Simulation summary

rutile O2Sn, complex of Nb on the Sn site and Ga on the Sn site (NbSn–GaSn), charge +1, spin 1/2, about Cs symmetry, nucleus: Sn with 6 O at 2.06 to 2.07 Å, 4.67 Å from the atom with the most spin by HSE => atomic spin population (Voronoi partitioning) 0.000 electrons
monoclinic HfO2, complex of Zr on the Hf site and Sc on the Hf site (ZrHf–ScHf), charge +1, spin 1, about C1 symmetry, nucleus: Sc with 7 O at 2.11 to 2.21 Å, part of the defect, 2.16 Å from the atom with the most spin by HSE => atomic spin population (Voronoi partitioning) -0.015 electrons, Ns↑ − Ns↓ in the atom's PAW sphere -0.002 electrons, site-projected net spin of p character (PAW sphere) -0.003 electrons, d contribution to the site's PAW-sphere spin magnetisation -0.016 electrons
β-N4Si3 [P63/m, no. 176], complex of a Si-on-N antisite and Al on the Si site (SiN–AlSi), charge +1, spin 1/2, on the N site with 3 Si at a mean 1.73 Å, about C1 symmetry, nucleus: Si with 3 N at 1.70 to 1.73 Å and 1 Si at 2.21 Å, 2.21 Å from the atom with the most spin by r2SCAN on HSE06 geometries (remark: this charge is never the stable one) => atomic spin population (Voronoi partitioning) 0.030 electrons
4H-CSi [P63mc, no. 186], Ag on the Si site (AgSi), 4H polytype, charge +1, spin 1, on the hexagonal site of Si, about C1 symmetry, nucleus: C with 4 Si at 1.88 to 1.89 Å, 2.9 Å from the atom with the most spin, mean of 2 alike by r2SCAN on HSE06 geometries => atomic spin population (Voronoi partitioning) 0.039 electrons
monoclinic ZrO2 [P21/c], Si on Zr's site next to Y on Zr's site, charge 0, spin 1/2, about C1 symmetry, nucleus: Zr with 7 O at 2.05 to 2.22 Å, 2.19 Å from the atom with the most spin by DD-PBE0 on HSE06 geometries (remark: a lower, rearranged state exists) => atomic spin population (Voronoi partitioning) -0.015 electrons
HfSiO4 [I41/amd], Sb on Hf's site, charge -2, spin 1/2, about D2d symmetry, nucleus: Hf with 8 O at 2.03 to 2.39 Å, 3.64 Å from the atom with the most spin, mean of 4 alike by DD-PBE0 on HSE06 geometries (remark: this charge is never the stable one) => atomic spin population (Voronoi partitioning) 0.013 electrons
cubic GaP, complex of an interstitial H atom and Te on the P site (H(i)–Te(P)), charge +1, spin 1/2, about Cs symmetry, nucleus: P with 4 Ga at 2.36 to 2.37 Å, 2.36 Å from the atom with the most spin, mean of 2 alike by PBEsol on HSE06 geometries (remark: this charge is never the stable one) => atomic spin population (Voronoi partitioning) 0.039 electrons
ordered Hf0.5Zr0.5O2 [Pc, no. 7], complex of an interstitial H atom and Al on the Zr site (H(i)–Al(Zr)), polar orthorhombic phase, Hf and Zr in alternate (001) planes, charge -1, spin 1/2, about C1 symmetry, nucleus: Zr with 7 O at 2.09 to 2.48 Å, with the most spin by DD-PBE0 on HSE06 geometries (remark: this charge is never the stable one) => atomic spin population (Voronoi partitioning) 0.455 electrons
2H-AlN, complex of S on the N site and B on the Al site (SN–BAl), charge 0, spin 1/2, about Cs symmetry, nucleus: Al with 4 N at 1.87 to 1.93 Å, 3.09 Å from the atom with the most spin, mean of 2 alike by HSE (remark: this charge is never the stable one) => atomic spin population (Voronoi partitioning) 0.013 electrons, Ns↑ − Ns↓ in the atom's PAW sphere 0.002 electrons, site-projected net spin of p character (PAW sphere) 0.002 electrons, d contribution to the site's PAW-sphere spin magnetisation 0.002 electrons
BN (boron nitride) [F-43m], Zn substituting for B, charge 0, spin 1/2, about C3v symmetry, nucleus: B with 4 N at 1.50 to 1.58 Å, 3.19 Å from the atom with the most spin, mean of 6 alike by r2SCAN on HSE06 geometries => atomic spin population (Voronoi partitioning) -0.001 electrons
c-In2O3, complex of Mg on the In site and Hf on the In site (MgIn–HfIn), charge +1, spin 1/2, on the In site with 6 O at a mean 2.18 Å and the In site with 6 O at a mean 2.19 Å, about C1 symmetry, nucleus: Hf with 6 O at 2.04 to 2.18 Å, part of the defect, 4.98 Å from the atom with the most spin by r2SCAN on HSE06 geometries => atomic spin population (Voronoi partitioning) 0.000 electrons
cubic AsGa, complex of Zn on the Ga site and a Ga-on-As antisite (ZnGa–GaAs), charge 0, spin 1/2, about Cs symmetry, nucleus: Ga with 4 As at 2.45 to 2.46 Å, 6.16 Å from the atom with the most spin, mean of 2 alike by PBEsol on HSE06 geometries (remark: probably depends on the cell's size) => atomic spin population (Voronoi partitioning) 0.015 electrons
cubic O3Y2 [Ia-3, no. 206], complex of an interstitial H atom and Al on the Y site (H(i)–Al(Y)), charge +2, spin 1/2, on the Y site with 6 O at a mean 2.28 Å, about C1 symmetry, nucleus: Y with 6 O at 2.19 to 2.41 Å, 2.32 Å from the atom with the most spin by HSE => atomic spin population (Voronoi partitioning) -0.005 electrons, Ns↑ − Ns↓ in the atom's PAW sphere -0.001 electrons, site-projected net spin of p character (PAW sphere) -0.004 electrons, d contribution to the site's PAW-sphere spin magnetisation -0.007 electrons, atomic f spin population ρf (PAW sphere) 0.001 electrons
zinc-blende InP [F-43m], P on In's site, charge +1, spin 1/2, about C3v symmetry, nucleus: P with 4 P at 2.28 to 2.61 Å, part of the defect, 2.61 Å from the atom with the most spin by r2SCAN on HSE06 geometries (remark: its structure isn't quite that of the measured centre) => atomic spin population (Voronoi partitioning) 0.158 electrons
diamond cubic Si, complex of a Sn substitutional and a S substitutional (SnSi–SSi), charge +1, spin 1/2, about C3v symmetry, nucleus: Sn with 3 Si at 2.53 Å and 1 S at 2.65 Å, part of the defect, 4.03 Å from the atom with the most spin by r2SCAN on HSE06 geometries (remark: probably depends on the cell's size) => atomic spin population (Voronoi partitioning) 0.059 electrons
α-quartz SiO2 [P3221], Hf on Si's site next to interstitial Li, charge 0, spin 1/2, about C2 symmetry, nucleus: Si with 4 O at 1.60 to 1.63 Å, 3.17 Å from the atom with the most spin, mean of 2 alike by r2SCAN on HSE06 geometries (remark: this charge is never the stable one) => atomic spin population (Voronoi partitioning) 0.005 electrons